Crystal	Symmetry	System	Functional	Remark	Result
gas-phase reaction CuCl(N2) → CuCl + N2	-	-	CCSD(T)//PBE0-D3(BJ)	-	bond dissociation enthalpy at 298 K 116.8 kJ/mol
wurtzite AlN with Yb on 33.3% of the cation sites	-	stress-free, one quasi-random Al32Yb16N48 cell	LDA	-	longitudinal sound speed along c at open circuit 6.53 km/s
unsupported 8-cation-layer (011) slab cleaved from ferroelectric o-HfO₂ (Pca21)	-	polar along c, each face carrying 1 H₂O per 37 Å² surface cell	one-shot HSE06 on r2SCAN+rVV10 orbitals and geometries	this method missed its lab check; sensitive to the arrangement of H; the k-mesh can miss a band edge	ionisation energy (from the bulk band edge, polarization's positive face) 6.58 eV; ionisation energy (from the bulk band edge, polarization's negative face) 8.98 eV
adsorbed CCCC on the Ni-terminated (100) surface of δ-Ni₂Si (axis convention b < a < c)	-	-	rev-vdW-DF2	-	shortest bond from adsorbate C to surface Ni 1.86 Å; shortest bond from adsorbate C to surface Si 2.04 Å; longest C-C bond length within the adsorbate 1.35 Å
reaction Rh(Me-amd)* → Rh* + Me-amd* on Rh(111)	-	Me-amd: N,N'-dimethylacetamidinate	RPBE//rev-vdW-DF2	the saddle has no imaginary mode on a rigid slab	activation barrier from the adsorbed reactant 0.05 eV
gas-phase transition state leading from CuCl and H₂O to the oxidative-addition product CuH(OH)Cl	-	on the triplet surface	ωB97X-D3(BJ)	-	O-H distance (breaking bond) 1.37 Å; O-H Mayer bond order (breaking bond) 0.32; Cu-O distance (forming bond) 1.92 Å; Cu-O Mayer bond order (forming bond) 0.61; Cu-H distance (forming bond) 1.77 Å; Cu-H Mayer bond order (forming bond) 0.59
Si dangling bond (backed by three N) near the interface of SiO2 on Si3N4	-	6.8 Å deep in a-Si₃N₄, measured from interface 1	TASK	one site in one model; a metastable level in HSE06; a nearby site is lower; a lower state of another sort isn't counted; the same calculation in HSE06 missed its lab check	transition level above valence band of amorphous Si3N4 (+1/0) 3.28 eV; transition level above valence band of amorphous Si3N4 (0/-1) 3.13 eV
Rh on Ir(111) in pseudomorphic registry	-	-	r2SCAN+rVV10	-	biaxial misfit strain (positive if stretched) (against its own fcc (111)) 1.2 %
single gas-phase pair of neutral Ru and Pd atoms	-	lowest-energy electronic solution found, classical scattering integral over the repulsive part of the pair potential, energy as E_CM	scalar-relativistic ωB97M-V	not checked against measurements	momentum-transfer cross section (at 100 eV) 4.64 Å²; momentum-transfer cross section (at 300 eV) 3.06 Å²; momentum-transfer cross section (at 1000 eV) 1.81 Å²; momentum-transfer cross section (at 3000 eV) 0.993 Å²
wurtzite GaN alloyed with Y at 4.17% of the cation sites	-	zero stress, one Ga₄₆Y₂N₄₈ SQS supercell, best unconstrained minimum-energy path found for switching 48 f.u.	LDA	not checked against measurements	switching barrier 113.4 meV per formula unit
rutile GeO2	P42/mnm	N on O's site next to a vacancy of O, charge +1	r²SCAN	such values missed their lab check	initial-state Ge 2p binding-energy shift from the perfect crystal (mean over 2 atoms 1.6 Å from the defect's centre) 0.36 eV; initial-state O 1s binding-energy shift from the perfect crystal (mean over 4 atoms 2.4 Å from the defect's centre) 0.30 eV; initial-state Ge 2p binding-energy shift from the perfect crystal (one atom 3.1 Å from the defect's centre) 0.11 eV; initial-state O 1s binding-energy shift from the perfect crystal (mean over 2 atoms 3.3 Å from the defect's centre) 0.54 eV; initial-state Ge 2p binding-energy shift from the perfect crystal (one atom 3.3 Å from the defect's centre) 0.70 eV; initial-state O 1s binding-energy shift from the perfect crystal (mean over 4 atoms 3.5 Å from the defect's centre) 0.69 eV
AlMe3 adsorbed on hydroxylated wurtzite ZnO(10-10), with 3.0 terminal OH, 3.0 bridging OH and 3.0 H2O per nm²	-	associative (non-dissociative) adsorption at 0.75 nm⁻²	r2SCAN+rVV10	a bond of the surface opens	shortest bond from adsorbate Al to surface O 1.87 Å; largest change in Al-C bond length on adsorption 0.055 Å
HfOF₂ in amorphous form	-	reaction Hf* + 4 F* + 2 Hhfac(g) → Hf vacancy + HfF2(hfac)2(g) + 2 HF(g) at a top Hf atom (originally bonded to 6 F), lateral cell area of 1.39 nm²	RPBE//r2SCAN+rVV10	r2SCAN+rVV10 missed its lab check on which materials etch; one site of one small amorphous model	overall reaction energy per atom removed 1.09 eV
bixbyite indium oxide	Ia3̄, cubic	In vacancy (VIn), on In bonded to 6 O at 2.19 Å on average, magnetization 1 μB per cell at charge 0 and 0 μB per cell at charge -1	HISS	one charge is never the lowest (negative U); such barriers missed their lab check, and real ones can be far lower	classical capture barrier from the configuration-coordinate curves (electron capture at charge 0) 0.08 eV; Marcus capture barrier (electron capture at charge 0) 0.07 eV
amorphous In-Ga-Zn oxide (In:Ga:Zn = 2:1:2)	-	O atom (bonded to 1 In, 1 Ga and 2 Zn at 1.89 to 2.21 Å), defect-free, quenched sample 2	HSE06 on r2SCAN geometries	such values missed their lab check; a learned potential made the glass	quadrupole coupling C_Q of ¹⁷O 2.16 MHz
N-incorporated SiO₂ on 4H-SiC(112̄0)	-	N atom (bonded to 3 Si at 1.69 to 1.85 Å; 1.7 Å from the defect's centre; 0.8 Å into the 4H-SiC from the interface) at a Si dangling bond (backed by two C and one N) (charge +1; 0.9 Å into the 4H-SiC from the interface) in a stack	HSE06 ΔSCF	atoms' shifts narrowly missed their lab check; one small model of the interface	core-level N 1s binding energy (from the valence band maximum of 4H-SiC, calibrated to one measured line) 397.18 eV
reaction Ru(cyclo[CCHCHCHCHCH])(tmm)* → Ru(tmm)* + cyclo[CCHCHCHCHCH]* on Ru(0001)	-	tmm: trimethylenemethane	RPBE//rev-vdW-DF2	-	activation barrier from the adsorbed reactant 0.79 eV
TaF₅ on the Si-terminated (101̄2) surface of TaSi₂	-	-	detailed balance with unit sticking on optB88-vdW//rev-vdW-DF2	the same calculation in rev-vdW-DF2 missed its lab check on binding energies	log10 of the desorption rate constant in s⁻¹ (200 °C) 7.7; log10 of the desorption rate constant in s⁻¹ (300 °C) 9.1; log10 of the desorption rate constant in s⁻¹ (400 °C) 10.1
Si(CH₃)₃(N(CH₃)₂) + AlCl₃ → SiCl(CH₃)₂(N(CH₃)₂) + Al(CH₃)Cl₂ (gas phase, ligand exchange)	-	-	r2SCAN-D4//ωB97X-D3(BJ)	not checked against measurements	reaction enthalpy at 298 K 16.8 kJ/mol
SnO₂ (P42/mnm) doped on the Sn site at an atomic ratio Nb/(Nb+Sn) of 4.17% (1.1×10²¹ cm⁻³)	-	periodic charge-neutral doping, pristine r2SCAN lattice constants, SOC not included	r²SCAN	not checked against measurements; dopant states pin the Fermi level, so the carrier count is an estimate	magnetic moment per dopant 0.79 μB; magnetic moment on Nb 0.58 μB; magnetic moment on Nb's neighbors -0.05 μB
H-covered Si(111) with one adatom bound to each topmost Si	-	etch step (*Si)3Si(OH) + HF(g) → (*Si)2SiF(OH) + *SiH (HF breaking the Si-Si back bond), periodic slab with a lateral area of 1.15 nm²	HSE06-D3(BJ)//r2SCAN+rVV10	its k-points omit Γ, so the gap may be too wide	calculated gap of the thin slab with its surface states (before the step) 1.84 eV; highest occupied level of the slab (before the step, relative to vacuum) -5.22 eV; lowest unoccupied level of the slab (before the step, relative to vacuum) -3.38 eV; calculated gap of the thin slab with its surface states (at the transition state) 1.88 eV; calculated gap of the thin slab with its surface states (with the products adsorbed) 1.91 eV
anatase-phase TiO₂ in which 2 Sc and 1 W replace Ti atoms in a cell of 8 formula units	-	lowest in energy of the arrangements tried, relaxed to σ_ij = 0, P1 space group, ideal anatase frame with a ≤ b, one domain, fixed-strain response at 0 K	PBEsol	the same calculation in r2SCAN+rVV10 missed its lab check; functionals disagree over twofold along one direction; functionals disagree on whether it's polar; the cell is polar, so this may be a frozen ferroelectric's response	lowest principal static permittivity 21.9; middle principal static permittivity 85.0; highest principal static permittivity 116
water attack on Si(CH₃)₃-OCH₂CH₃ with Si–O bond rupture under aqueous conditions	-	neat H₂O, direct path not via an adduct, 3 added explicit H₂O	r2SCAN-D4/SMD//B3LYP-D4	this method missed its lab check; the change with temperature is unreliable	log10 of the Eyring rate per bond in s⁻¹ (80 °C, in pure water) -8.3; log10 of the Eyring rate per bond in s⁻¹ (160 °C, in pure water) -6.0
rutile SnO2	P42/mnm	Ag on Sn's site, in its lowest form at each charge	HSE06	not checked against measurements	change in formation energy at a hydrostatic volume change of -1.5% (charge +1, Fermi level at the valence band top) -72 meV; change in formation energy at a hydrostatic volume change of +1.5% (charge +1, Fermi level at the valence band top) 64 meV; change in formation energy at -2% biaxial strain in the (001) plane (charge +1, Fermi level at the valence band top) -164 meV; change in formation energy at +2% biaxial strain in the (001) plane (charge +1, Fermi level at the valence band top) 116 meV; change in formation energy at -1% strain under uniaxial stress along [100] (charge +1, Fermi level at the valence band top) -18 meV; change in formation energy at +1% strain under uniaxial stress along [100] (charge +1, Fermi level at the valence band top) 12 meV
amorphous Al₂O₃ network	-	reaction Al-O + H2 → Al-H + H-O of one molecule with one Al-O bond, transition state for attack at the Al of one AlO5 unit, on a typical 1.78 Å bond whose leaving O is shared by 3 Al at 129° and 136° to it	r2SCAN+rVV10	a learned potential made the glass; other bonds change too; the attacked bond doesn't fully break; a higher saddle may lie on the way	distance from the attacked Al to the leaving O 1.86 Å; distance from the attacked Al to the molecule's attacking H 1.90 Å; distance from the molecule's attacking H to the transferred H 1.52 Å; distance from the leaving O to the transferred H 0.99 Å
a Si dangling bond (backed by three C) near the interface of Al2O3 on 4H-SiC(0001)	-	0.9 Å into the 4H-SiC from interface 1, the Si face, (0001), of 4H-SiC against Al2O3, total charge 0, reaction: Si• + H2 → Si-H + H	RPBE	one path at one site in one model; the end was held apart, and is no minimum; the H2 is bound to the site; the same calculation in HSE06 missed its lab check	reaction energy (final less initial state) 0.32 eV
Si-O bond breaking by aqueous N(CH₃)₄⁺ OH⁻ etchant in the Si(CH₃)₃-OSiH₃ cluster model of low-k carbon-doped oxide	-	3 additional explicit water molecules, 1 M preassociated etchant, associative pathway	ωB97M-V/C-PCM//B3LYP-D4	this method missed its lab check	Gibbs energy barrier at 25 °C (largest rise from the reactants or any minimum reached first) 61.5 kJ/mol; log10 of the Eyring rate per bond in s⁻¹ (25 °C, 1 mol/L of preassociated etchant) 2.0
IGZO	P2/m, monoclinic	N-Li pair (NO–LiZn), Ga and Zn ordered in rows, charge +3, C1 symmetry, local vibrational mode: the highest of 3 found about its light atoms	r²SCAN	further local modes may be missing	share of the mode's kinetic energy (on the defect's N) 0.56; share of the mode's kinetic energy (on an O 1.33 Å from the defect's N) 0.34; share of the mode's kinetic energy (on an O 1.40 Å from the defect's N) 0.08
ordered GeSe₀.₇₅S₀.₂₅	P1̄, triclinic	As at an interstitial site (Asᵢ), ordered alloy	HSE06	-	distance from the As atom to its nearest neighbour, S (charge +3) 2.26 Å; distance from the As atom to its nearest neighbour, Se (charge +1) 2.36 Å; distance from the As atom to its nearest neighbour, S (charge -1) 2.19 Å
gas-phase conversion of GaF₃ to Ga(NH₂NH)F₂ via protonolysis by N₂H₄ with release of HF	-	-	ωB97M-V//ωB97X-D3(BJ)	-	reaction enthalpy at 298 K 30.0 kJ/mol; Gibbs energy of reaction at 100 °C and 1 bar 32.0 kJ/mol; Gibbs energy of reaction at 200 °C and 1 bar 32.4 kJ/mol; Gibbs energy of reaction at 300 °C and 1 bar 32.6 kJ/mol; Gibbs energy of reaction at 400 °C and 1 bar 32.6 kJ/mol
aqueous-phase Si–H bond scission by H2O with NH₃ assistance in the Si model cluster SiH(SiH₃)₂-H	-	explicit solvation by 3 further H2O, 1 mol dm⁻³ etchant, by an associative mechanism	r2SCAN-D4/SMD//B3LYP-D4	this method missed its lab check	Gibbs energy of the reactant complex relative to the separated reactants (25 °C) 27.4 kJ/mol; Gibbs energy of the first transition state relative to the separated reactants (Si-O forms and H transfer, 25 °C) 72.4 kJ/mol; Gibbs energy of the intermediate relative to the separated reactants (adduct, 25 °C) 68.1 kJ/mol; Gibbs energy of the second transition state relative to the separated reactants (Si-H breaks and H transfer, 25 °C) 75.7 kJ/mol; Gibbs energy of the product complex relative to the separated reactants (25 °C) -36.1 kJ/mol
dissociation of adsorbed CH₂OH into adsorbed HCHO and H on Ir(111)	-	-	r2SCAN+rVV10//rev-vdW-DF2	not checked against measurements	reaction energy (each species adsorbed separately) -0.02 eV